Simulation summary

Compound	System	Theory	Remark	Stable charge state with the Fermi level at the VBM of monolayer WS<sub>2</sub> [e]	Stable charge state with the Fermi level at the conduction band minimum of monolayer WS<sub>2</sub> [e]
interstitial oxygen close to the interface of a-HfO<sub>2</sub> on 1L WS<sub>2</sub>	host a-HfO<sub>2</sub>, depth from interface 2: 3.7 Å, bonded neighbors: 2 Hf at q = 0, 4 Hf at q = -2	TASK	one site in one model; shallow levels aren't counted; includes a wider rearrangement of the stack; the defect moves or rebonds away from this site; its depth differs with its charge	0.00	-2